First-principles data

KCeCu2Cl8 [P-1]
functional: r²SCAN+U
ΔH$_{f}$: -1.57 eV atom⁻¹

Sn$_{2}$YGe [P4/mmm, tetragonal]
functional: r²SCAN
ΔH$_{f}$: -0.36 eV atom⁻¹